First-principles data

Calculations on CoIn intermetallic (Pm-3m, no. 221) with PBEsol+DMFT yield a max. long-lived d moment (PM state) of 0.382 μ_B, a max. d-shell μ_inst of 1.419 μ_B and a mass enhancement m*/m of 1.862.

With DFT-LDA, we obtain for lanthanum nickel phosphide (LaNi2P2) (I4/mmm, no. 139) (at 5 GPa) an electronic density of states near the Fermi level (within about 0.2 eV) of 0.350 states/eV per atom.

With HSE06 hybrid DFT, we obtain for MgGaPd2 intermetallic (Fm-3m, no. 225) (remark: without LO-TO splitting) a highest optical phonon frequency at Γ of 277 cm-1.

With MS-PBEl, we obtain for ordered Hf1.5Zr0.5NbN3 (P-6m2, no. 187) a calculated band gap of 0.00 eV.

Calculations on hafnium zirconium lead oxide (HfZr2PbO8) (I-42m, no. 121) (at 2.5 GPa) with DFT (PBEsol) (remark: without LO-TO splitting) yield a highest optical phonon frequency at Γ of 674 cm-1.

Calculations on calcium lanthanum aluminum silicide (CaLaAl2Si2) (P-3m1, no. 164) with LDA (VWN) yield an electronic density of states near the Fermi level (within about 0.2 eV) of 0.454 states/eV per atom.

Calculations on ordered In1.5Ga0.5S2Te (Cm, no. 8) with DFT (PBEsol) (remark: without LO-TO splitting) yield a highest optical phonon frequency at Γ of 371 cm-1.

With DFT-LDA, we obtain for Cd3In2GaP3Se3 (Cm) (remark: doubtful: it includes the strain energy of another functional's geometry) a formation enthalpy of -0.37 eV atom⁻¹.

With HSE06 hybrid DFT, we obtain for NaLi2TaSSe3 (Cm) (remark: doubtful: it includes the strain energy of another functional's geometry) an energy of mixing ΔE_mix (reference states: Li3TaSSe3 and Na3TaSSe3, both in space group R3m) of -3.816 meV atom⁻¹.

With r2SCAN meta-GGA, we obtain for Pd4Cu intermetallic (I4/mmm, no. 139) (remark: doubtful) an electronic density of states near the Fermi level (within about 0.2 eV) of 1.628 states/eV per atom.

With HSE06 hybrid DFT, we obtain for Ti2Rh intermetallic (I4/mmm, no. 139) (under biaxial strain of -3.6% in the (001) plane) a V/N of 14.6 Å^3/atom.

Calculations on Zr8CN (Fm-3m, no. 225) with SevenNet-l3i5 (machine-learned potential) yield an aggregate compressional wave velocity VP of 5.173 km s⁻¹, a polycrystalline transverse sound velocity of 2.437 km s⁻¹ and a Debye temperature ΘD from the average sound velocity of 301.7 K.